According to r2SCAN, Cu2HgSnTeS3 (space group Cm) has a V_zz(Cu) of 2.20 ×10²¹ V/m², a copper electric field gradient (EFG) asymmetry parameter of 0.47, an absolute value of eQV_zz/h at the copper nucleus of 11.7 MHz, a highest ν_NQR(Cu) of 6.07 MHz, a V_zz(Sn) of -3.35 ×10²¹ V/m² and a tin electric field gradient (EFG) asymmetry parameter of 0.45.